Calculated properties

We ran LDA on a substitutional Ni impurity at the Al site (NiAl) (5-fold site) in Al<sub>3</sub>Zn<sub>4</sub>MgCa<sub>2</sub> [C222] (substitution level 1/9) and found that its mean density of states in a window of roughly ±0.4 eV centred on E<sub>F</sub> is 0.486 states/eV per atom.